Simulation summary

- Ta4N5 (#87), C diffusing interstitially, C kicks out N and takes its lattice site en route: RPBE on rescaled r2SCAN geometries (remark: not checked against measurements) activation energy for migration along [001] neglecting zero-point energy 2.82 eV, energy barrier for [001] diffusion with zero-point vibrational energy from r2SCAN 2.77 eV
- VN (#187), Cl diffusing interstitially, resting state: Cl_N + kicked-out N: PBEsol on rescaled r2SCAN geometries (remark: not checked against measurements; the lowest interstitial has a host atom off its site, which may take a high barrier to reach; in the undisturbed crystal it would dissolve less, bind to vacancies much more strongly and perhaps move faster; the small cell strains the interstitial, raising its energy; the small cell strains the saddle, raising its energy; a lower path may have been missed) activation energy for migration along [001] neglecting zero-point energy 4.98 eV, energy barrier for [001] diffusion with zero-point vibrational energy from r2SCAN 4.98 eV
- IrO2 (#136), P diffusing interstitially: PBEsol on rescaled r2SCAN geometries (remark: not checked against measurements; reaching this path from the most stable site may cost more) activation energy for migration along [001] neglecting zero-point energy 1.53 eV, energy barrier for [001] diffusion with zero-point vibrational energy from r2SCAN 1.45 eV